When antipolar orthorhombic (Pbca) HfO2 with La on 12.5% of the cation sites and W on 6.25% of the cation sites (stress-free, one quasi-random Hf26La4W2O64 cell) is calculated with LDA (remark: not checked against measurements), the short lattice constant of the pseudocubic cell is 5.029 Å, the intermediate pseudocubic lattice parameter is 5.075 Å and the largest pseudocubic lattice parameter is 5.235 Å.
When an H atom (of a hydroxyl; nearest O at 0.995 and 1.74 Å; its O has In at 2.20 Å (which has 6 O), In at 2.23 Å (6 O), In at 2.29 Å (6 O)) at interstitial H (charge +1; as a hydroxyl; nearest metals In at 2.6 Å, In at 2.7 Å, In at 2.7 Å, In at 2.8 Å and In at 3.0 Å) in In-Zn-O in the amorphous phase (In:Zn at. ratio 5:1) is calculated with r²SCAN (remark: such values missed their lab check, which had only other elements; a learned potential made the glass), the ²H quadrupolar coupling constant (C_Q) is 0.205 MHz and the EFG asymmetry parameter η is 0.04.
When a Zn atom (neighbours O at 1.99, 2.01, 2.02 and 2.02 Å; H at 1.83 Å; nearest metal Ga at 2.94 Å; 1.83 Å from the defect) at interstitial H (charge 0; as H on metal; nearest metals Zn at 1.7 Å, Zn at 1.8 Å, Zn at 3.0 Å, Zn at 3.1 Å and Zn at 3.3 Å) in Ga-Zn-O in the amorphous phase (Ga:Zn at. ratio 1:5) is calculated with HSE06 on r2SCAN geometries (remark: a learned potential made the glass; the isotropic part lacks core polarization; this form is never the stable one in HSE06), the zinc-67 isotropic hyperfine constant is -48.9 MHz, the zinc-67 principal hyperfine parameter A of smallest magnitude is -37.2 MHz, the ⁶⁷Zn hyperfine tensor eigenvalue of second-largest magnitude is -48.8 MHz and the largest-magnitude principal value of the ⁶⁷Zn hyperfine tensor is -60.8 MHz.
We ran HSE06 on one N atom replacing one O atom in a-InGaZnO4 at a reduced density of 5.53 g/cm³ (at an O site originally bonded to Ga at 1.86 Å, Zn at 1.96 Å, In at 2.11 Å, Fermi level at the conduction band minimum, against ½N2 and ½O2) (remark: a learned potential made the glass; not checked against measurements, and a related check on crystals missed; a single hole may be bound too weakly; one site in one model) and found that its charged-state formation energy (q = 0) is 4.48 eV.
We ran optB88-vdW//r2SCAN+rVV10 on RuO4 adsorbed on a full inhibitor layer of trimethylamine (bound by NMe3 → C3H8N* + ½ H2; 3.2 per nm²), less one molecule per cell, on bare Ru(0001) slab (1.57 nm² cell) (remark: not checked against measurements) and found that its molecular adsorption energy (negative if bound) is -4.29 eV.
When wurtzite-type GaN with magnesium substituted on 16.7% and silicon on 16.7% of the cation sites ((0001) film at -2% biaxial strain, one quasi-random Ga32Mg8Si8N48 cell) is calculated with LDA (remark: not checked against measurements), the clamped static relative permittivity perpendicular to the c axis is 9.20 and the κ33 (static, fixed strain) is 10.46.
When the band of the C-O stretch of CO bonded to Mo (the lower in wavenumber of 2 such; 4 modes per cell) at the reacting site after the step Mo(CO)6 → Mo(CO)5* + CO on hydroxylated α-cristobalite SiO2(101) (single silanols, 4.9 OH/nm²) (1.6 nm² cell) is calculated with PBEsol (remark: not checked against measurements; the product may have lower forms; rough, from few k-points), the IR band intensity per simulation cell (sum over both field directions parallel to the surface) is 4700 km/mol.
We ran r2SCAN + T-matrix and Boltzmann transport on an interstitial nickel atom (Ni_i) in zinc blende GaAs (F-43m) (neutral, 1e20 defects/cm³, 300 K, relaxation-time approximation) (remark: this method missed its lab check) and found that its frequency at which the cumulative κL reaches 50% of its total is 1.4 THz and its phonon mean-free-path threshold below which 50% of heat conduction occurs is 240 nm.
When Ru on Ta's site in amorphous Ta2N (mean over sites) is calculated with r²SCAN (remark: not checked against measurements; a learned potential made the glass; some hops differ from the host atom's; only 2 sites gave a value; sites were chosen for an easy hop of the host's atom), the binding energy with an adjacent tantalum vacancy, positive when binding is favorable is -0.11 eV and the Q − Q_self for the vacancy hop, with Ta as the self-diffusing atom (barrier difference less binding) is -0.12 eV.
When a surface N atom (bonded to 3 H and Si; donating an H bond to N, donating an H bond to O; level with the adsorbate-free surface's top heavy atom) beside reacted CF3COOH (split into C2F3O2 (with no bond to the surface) and H (on N)) on β-Si3N4(0001) with 6.0 NH2 and 6.0 NH per nm² (coverage 0.67 per nm²) is calculated with r2SCAN on r2SCAN+rVV10 geometries (remark: other products may be lower), the atoms-in-molecules (AIM) charge on N in the ground state is -1.55 e and the net Bader charge of the core-ionized nitrogen atom, core-hole charge included is -1.43 e.
We ran r2SCAN ΔSCF on r2SCAN+rVV10 geometries on a C atom (bonded to 3 H and N; one of 2 alike) of intact adsorbed HNMe2 on TiN(111) with a complete O monolayer at the would-be N positions and 1/3 ML of H bound to O (coverage 1.08 per nm²) (remark: not checked against measurements; an idealized termination; at best metastable, as a reacted form is lower) and found that its initial-state part of the C 1s shift (relative to C bonded to 3 H and N in gaseous HNMe2, after adding the adsorbate-free surface's work function) is 1.19 eV.
We ran r2SCAN + Boltzmann transport with a constant relaxation time on Re7B3 (P63mc) (r2SCAN structure) (remark: this method missed its lab check on Hall coefficients for a constant mean free path; a component's sign depends on the scattering that is assumed) and found that its low-field ordinary Hall constant at 295 K for a field applied along the a direction (positive if hole-like) is -0.417 ×10⁻¹⁰ m³/C, its ordinary Hall resistivity per unit field ρH/B at 295 K for weak B along c (negative for electron-like conduction) is -4.24 ×10⁻¹⁰ m³/C and its ordinary RH at 295 K (low-field limit, directional average, negative if electron-like) is -1.69 ×10⁻¹⁰ m³/C.
When Ce on Zr's site in ZrO2 (P42/nmc) is calculated with r2SCAN with HSE06 band edges (remark: not checked against measurements), the lowest value of q among the stable charge states is -1 e.
We ran RPBE//r2SCAN+rVV10 on the reaction Mg (adatom) + Al (top layer) → Mg (top layer) + Al (adatom) (incorporation of an adatom) on adsorbate-free AlN(11-20) (1.07 nm² cell) (remark: not checked against measurements) and found that its incorporation energy, with negative values meaning that incorporation is favored is 0.52 eV.
When the fluorine–vacancy complex (FO–VZr) in ordered Hf0.5Zr0.5O2 (Pc) (polar orthorhombic phase, Hf and Zr in alternate (001) planes, charge -1, on the O site with 2 Hf at 2.04 to 2.13 Å and 1 Zr at 2.17 Å) is calculated with r²SCAN, the ⟨q_Bader⟩ over 2 O atoms at 3.7 Å from the defect centre is -1.32 e, the Zr Bader charge (one atom, 3.8 Å from the defect center) is 2.67 e, the Zr Bader charge (one atom, 4.2 Å from the defect center) is 2.67 e and the O Bader charge (one atom, 4.3 Å from the defect center) is -1.34 e.
We ran PBEsol on r2SCAN+rVV10 geometries on Si-doped anatase TiO2 (1 Si replacing Ti per 8 f.u.) ((101) film at -2% biaxial strain, space group Cm, the ideal anatase cell's axes) (remark: not checked against measurements) and found that its mean Z*aa(Ti) is 6.07 e, its bb component of the Born effective charge tensor averaged over Ti sites is 6.37 e, its mean titanium Born dynamical charge along c is 5.48 e, its mean Z*aa(Si) is 4.82 e, its bb component of the Born effective charge tensor averaged over Si sites is 4.90 e and its mean silicon Born dynamical charge along c is 4.36 e.
We ran r2SCAN+rVV10 on polar orthorhombic HfO2 (space group Pca2₁) ((111) film at +2% biaxial strain) and found that its mean net Bader charge of Hf is 2.74 e and its mean net Bader charge of O is -1.37 e.
When aqueous Si-N acid hydrolysis of Si(NHSiH3)2(OH)-NHSiH3 (SiN cluster model) with H3O⁺ (3 further explicit waters, etchant at 1 mol/L, associative path) is calculated with ωB97M-V/SMD//B3LYP-D4 (remark: this method missed its lab check), the complexation free energy at 25 °C (reactant complex minus separated reactants) is 21.8 kJ/mol, the Gibbs energy of activation Δ‡G for TS1 measured from the isolated reactants (formation of the Si-O bond, 25 °C) is 47.3 kJ/mol, the ΔGIM relative to the sum of the isolated reactants (adduct intermediate, T = 25 °C) is 37.2 kJ/mol, the Gibbs free energy of TS2 (Si–N bond cleavage) relative to the separated reactants at 25 °C is 39.7 kJ/mol and the Gibbs energy ΔG of the post-reactive complex relative to the reactants at infinite separation (25 °C) is -27.3 kJ/mol.
When O_i near the a-Al2O3/a-InGaZnO4 interface (3.9 Å into the amorphous InGaZnO4 from interface 1, bonded to 1 Ga + 2 O at charge +2, bonded to 1 Ga + 2 In at charge -2) is calculated with r²SCAN (remark: one site in one model; the glass itself may hold the carrier; its depth differs with its charge; the same calculation in HSE06 missed its lab check), the E(+1/0) − EV, with EV of amorphous InGaZnO4 is 0.27 eV.
We ran HSE06 on r2SCAN geometries on an In atom (bonded to 5 O; 3.28 Å from the defect) at an O vacancy holding two H (charge +2; as one H on metal and a hydroxyl; the missing O was bonded to 3 In and 1 Zn; nearest metals Zn at 2.1 Å, In at 2.1 Å, In at 2.2 Å, In at 2.7 Å and Zn at 2.8 Å) in amorphous In-Zn oxide (In:Zn = 1:3) (remark: such values missed their lab check, which had only other elements; a learned potential made the glass) and found that its C_Q(¹¹⁵In) is 212 MHz.
When the reaction O-H* + MoO2Cl2 → O-MoO2Cl* + HCl at a full inhibitor layer of tris(dimethylamino)(methyl)silane (bound by SiMe(NMe2)3 + H* → SiC5H15N2* + C2H7N; 1.8 per nm²), less one molecule per cell, on OH-terminated amorphous Al2O3 (7.2 OH nm⁻²) (1.11 nm² cell) is calculated with r2SCAN+rVV10 (remark: one patch of a glass that a learned potential made; other bonds change too; the slab has a lower form), the Bader charge of the reacting O atom at the transition state is -1.27 e, the Bader charge of the reacting H atom at the transition state is 0.52 e, the Bader charge of the reacting Mo atom at the transition state is 2.58 e and the Bader charge of the reacting Cl atom at the transition state is -0.61 e.
We ran ωB97M-V without VV10//ωB97X-D3(BJ) on gaseous AlH3 (name: aluminium trihydride) (remark: not checked against measurements) and found that its average static electronic dipole polarizability is 4.71 Å³.
We ran LDA on wurtzite Al0.75Sc0.25N doped with 8.33% B on the cation sites ((0001) film at -2% biaxial strain, one quasi-random Al32Sc12B4N48 cell) (remark: not checked against measurements) and found that its clamped static relative permittivity perpendicular to the c axis is 10.46 and its κ33 (static, fixed strain) is 11.92.
We ran r²SCAN on substitutional N on the O site in amorphous In-Ga-O (In:Ga = 3:1) (at an O site originally bonded to In at 2.14 Å, In at 2.19 Å, In at 2.28 Å, Fermi level at the conduction band minimum, against ½N2 and ½O2) (remark: a learned potential made the glass; not checked against measurements, and a related check on crystals missed; one site in one model) and found that its charged-state formation energy (q = +1) is 4.86 eV and its charged-state formation energy (q = -1) is 4.41 eV.